Simulation summary

With PBEsol, we obtain for the (1 1 1) antiphase boundary with Ir excess and displacement vector 1/2[1 -1 1] in CsCl-structured IrAl (remark: not checked against measurements) an APB formation energy per unit area, elemental Al as the reservoir of 3.011 J/m².
Calculations on the (2 1 0) antiphase boundary with Ru excess and displacement vector 1/2[1 -1 1] in CsCl-structured RuAl with RPBE (remark: not checked against measurements) yield an APB formation energy per unit area, elemental Al as the reservoir of 1.545 J/m².
With r2SCAN, we obtain for the Si-rich antiphase boundary on (0 0 1) with displacement vector 1/3[0 0 1] in C11b MoSi2 (remark: not checked against measurements) an APB formation energy per unit area, elemental Si as the reservoir of 3.570 J/m².
Calculations on the a fault with a vector of about [0.66 -0.34 0.19], which began as the Al-rich antiphase boundary on (1 1 1) with displacement vector 1/2[1 -1 1] in CsCl-type RhAl with r2SCAN (remark: not checked against measurements; it slid to another displacement vector as it relaxed) yield an APB formation energy per unit area, elemental Al as the reservoir of 0.161 J/m².
With RPBE, we obtain for the Si-rich antiphase boundary on (1 1 1) with displacement vector 1/2[1 0 0] in fluorite CoSi2 (remark: not checked against measurements) an APB formation energy per unit area, elemental Si as the reservoir of 0.510 J/m².
Calculations on the (1 0 0) antiphase boundary with Os excess and displacement vector 1/2[1 -1 1] in CsCl-structured OsAl with RPBE (remark: not checked against measurements) yield an APB formation energy per unit area, elemental Al as the reservoir of 1.677 J/m².
Calculations on the (3 1 0)-plane anti-phase boundary produced by a 1/2[1 -1 1] translation in ScAl (structure type CsCl) with r2SCAN (remark: not checked against measurements) yield an APB formation energy per unit area of 0.708 J/m².